First-principles data

Co8N [Fm-3m] by SevenNet-l3i5 (machine-learned potential) → GH 63.03 GPa, E_VRH 168.8 GPa, single-crystal elastic constant C11 237.0 GPa, single-crystal elastic constant C12 143.3 GPa, single-crystal elastic constant C44 76.90 GPa, Poisson's ratio νH in the Hill approximation 0.339
monoclinic Ti₂AlInN [#10], superlattice with 1/1 periodicity by PET-OMat-S (machine-learned potential) → GH 46.07 GPa, E_VRH 120.3 GPa, Poisson's ratio νH in the Hill approximation 0.306, longitudinal acoustic velocity (polycrystalline average) 5.547 km/s, speed of sound (shear waves, polycrystal) 2.933 km/s, elastic-constant Debye temperature TD 390.7 K
monoclinic Cs₂AuCuTe₂ [#12] by GGA-PBEsol → GH 4.62 GPa, E_VRH 12.36 GPa, highest phonon frequency at q = 0 for the cell used in the calculation 271.0 1/cm, Poisson's ratio νH in the Hill approximation 0.337, longitudinal acoustic velocity (polycrystalline average) 1.904 km/s, speed of sound (shear waves, polycrystal) 0.944 km/s
monoclinic Ta₄ReWMnCr [#6], superlattice with 2/2 periodicity by PET-OMat-S (machine-learned potential) → GH 96.75 GPa, E_VRH 255.8 GPa, Poisson's ratio νH in the Hill approximation 0.322, longitudinal acoustic velocity (polycrystalline average) 4.826 km/s, speed of sound (shear waves, polycrystal) 2.473 km/s, elastic-constant Debye temperature TD 328.9 K
Au2InSn [P-6m2], 3 + 3 superlattice by GGA-PBEsol (remark: doubtful: differences from other cells or methods may come from unequal k-meshes, smearings or other settings) → GH 24.26 GPa, E_VRH 66.81 GPa
AlGaS2Te [Pmm2], 2 + 2 superlattice by PET-OMat-S (machine-learned potential) → GH 18.69 GPa, E_VRH 44.74 GPa, Poisson's ratio νH in the Hill approximation 0.197, longitudinal acoustic velocity (polycrystalline average) 3.711 km/s, speed of sound (shear waves, polycrystal) 2.280 km/s, elastic-constant Debye temperature TD 250.8 K
TiNbPt2Si2 [P21/c], 2 + 2 superlattice by PET-OMat-S (machine-learned potential) → GH 87.89 GPa, E_VRH 230.3 GPa, Poisson's ratio νH in the Hill approximation 0.310, longitudinal acoustic velocity (polycrystalline average) 5.459 km/s, speed of sound (shear waves, polycrystal) 2.865 km/s, elastic-constant Debye temperature TD 385.3 K
TaMoC2 [P-6m2], 1 + 1 superlattice by MACE-MPA-0 (machine-learned potential) → GH 112.9 GPa, E_VRH 306.9 GPa, single-crystal elastic constant C11 539.5 GPa, single-crystal elastic constant C12 235.5 GPa, single-crystal elastic constant C13 260.6 GPa, single-crystal elastic constant C33 686.9 GPa
orthorhombic SrNiRuSiGe [#44], superlattice with 1/1 periodicity by SevenNet-0 (machine-learned potential) → GH 29.59 GPa, E_VRH 77.03 GPa, highest phonon frequency at q = 0 for the cell used in the calculation 384.5 1/cm, Poisson's ratio νH in the Hill approximation 0.301, longitudinal acoustic velocity (polycrystalline average) 4.095 km/s, speed of sound (shear waves, polycrystal) 2.183 km/s
orthorhombic Hf₂Sc₄CuAu [#47], superlattice with 1/1 periodicity by PET-OMat-S (machine-learned potential) → GH 36.76 GPa, E_VRH 95.74 GPa, Poisson's ratio νH in the Hill approximation 0.302, longitudinal acoustic velocity (polycrystalline average) 4.040 km/s, speed of sound (shear waves, polycrystal) 2.151 km/s, elastic-constant Debye temperature TD 260.0 K
ZnCdSe2 [R3m], 1 + 1 superlattice by PET-MAD-S 1.6 (machine-learned potential) → GH 20.11 GPa, E_VRH 53.55 GPa, Poisson's ratio νH in the Hill approximation 0.331, longitudinal acoustic velocity (polycrystalline average) 3.833 km/s, speed of sound (shear waves, polycrystal) 1.925 km/s, elastic-constant Debye temperature TD 217.8 K
W2SiGe3 [Amm2] by PET-MAD-S 1.6 (machine-learned potential) → GH 145.1 GPa, E_VRH 344.1 GPa, Poisson's ratio νH in the Hill approximation 0.186, longitudinal acoustic velocity (polycrystalline average) 5.684 km/s, speed of sound (shear waves, polycrystal) 3.531 km/s, elastic-constant Debye temperature TD 474.2 K
Li2Lu2Pd2SiGe [R3m], 1 + 1 superlattice by GGA-PBEsol → GH 47.95 GPa, E_VRH 125.1 GPa, Poisson's ratio νH in the Hill approximation 0.304, longitudinal acoustic velocity (polycrystalline average) 4.376 km/s, speed of sound (shear waves, polycrystal) 2.320 km/s, elastic-constant Debye temperature TD 307.8 K
tetragonal Ca₂ZrSiO₆ [#123], superlattice with 1/1 periodicity by GGA-PBEsol → GH 101.5 GPa, E_VRH 256.0 GPa, Poisson's ratio νH in the Hill approximation 0.261, longitudinal acoustic velocity (polycrystalline average) 8.630 km/s, speed of sound (shear waves, polycrystal) 4.908 km/s, elastic-constant Debye temperature TD 716.7 K
monoclinic TaVCo₂Ni₂Si₆ [#6], superlattice with 1/1 periodicity by SevenNet-l3i5 (machine-learned potential) → GH 34.61 GPa, E_VRH 97.46 GPa, Poisson's ratio νH in the Hill approximation 0.408, longitudinal acoustic velocity (polycrystalline average) 5.885 km/s, speed of sound (shear waves, polycrystal) 2.320 km/s, elastic-constant Debye temperature TD 327.3 K
trigonal ordered Al₀.₅Ga₀.₅N [#156], superlattice with 1/1 periodicity by PET-MAD-S 1.6 (machine-learned potential) → GH 118.0 GPa, E_VRH 294.5 GPa, Poisson's ratio νH in the Hill approximation 0.248, Vickers hardness HV from an empirical formula 17.81 GPa, longitudinal acoustic velocity (polycrystalline average) 8.612 km/s, speed of sound (shear waves, polycrystal) 4.984 km/s
monoclinic Sr₃Ca₃SeTeS₄ [#5], superlattice with 2/2 periodicity by PET-OMat-S (machine-learned potential) → GH 30.58 GPa, E_VRH 75.18 GPa, Poisson's ratio νH in the Hill approximation 0.229, longitudinal acoustic velocity (polycrystalline average) 4.928 km/s, speed of sound (shear waves, polycrystal) 2.921 km/s, elastic-constant Debye temperature TD 318.3 K
tetragonal Ti₂Co₄CuRh [#123], superlattice with 1/1 periodicity by MACE-MPA-0 (machine-learned potential) → GH 99.61 GPa, E_VRH 257.8 GPa, single-crystal elastic constant C11 301.4 GPa, single-crystal elastic constant C12 131.7 GPa, single-crystal elastic constant C13 181.1 GPa, single-crystal elastic constant C33 294.0 GPa
orthorhombic RhSnPb [#32], superlattice with 2/2 periodicity by MACE-MPA-0 (machine-learned potential) → GH 29.52 GPa, E_VRH 78.86 GPa, Poisson's ratio νH in the Hill approximation 0.336, longitudinal acoustic velocity (polycrystalline average) 3.344 km/s, speed of sound (shear waves, polycrystal) 1.664 km/s, elastic-constant Debye temperature TD 197.6 K
hexagonal CsBaSb [#194] by PET-OMAD-S+D3(BJ) (machine-learned potential) → GH 20.61 GPa, E_VRH 48.09 GPa, single-crystal elastic constant C11 50.72 GPa, single-crystal elastic constant C12 14.65 GPa, single-crystal elastic constant C13 8.47 GPa, single-crystal elastic constant C33 51.84 GPa
tetragonal SrMg₂InO [#123] by MACE-MPA-0 (machine-learned potential) → GH 25.50 GPa, E_VRH 66.56 GPa, single-crystal elastic constant C11 67.38 GPa, single-crystal elastic constant C12 57.76 GPa, single-crystal elastic constant C13 39.05 GPa, single-crystal elastic constant C33 108.2 GPa
tetragonal Co₄LiGaGe₂ [#129], superlattice with 2/2 periodicity by PET-OMat-S (machine-learned potential) → GH 65.39 GPa, E_VRH 172.2 GPa, Poisson's ratio νH in the Hill approximation 0.317, longitudinal acoustic velocity (polycrystalline average) 5.449 km/s, speed of sound (shear waves, polycrystal) 2.822 km/s, elastic-constant Debye temperature TD 415.8 K
rhombohedral Ta₂Cr₃Co [#166] by MACE-MPA-0 (machine-learned potential) → GH 79.45 GPa, E_VRH 211.0 GPa, single-crystal elastic constant C11 301.2 GPa, single-crystal elastic constant C12 148.9 GPa, single-crystal elastic constant C13 147.7 GPa, single-crystal elastic constant C33 349.0 GPa
tetragonal HfTiGe [#127], superlattice with 1/1 periodicity by PET-OMat-S (machine-learned potential) → GH 84.52 GPa, E_VRH 208.3 GPa, Poisson's ratio νH in the Hill approximation 0.232, longitudinal acoustic velocity (polycrystalline average) 5.134 km/s, speed of sound (shear waves, polycrystal) 3.032 km/s, elastic-constant Debye temperature TD 381.6 K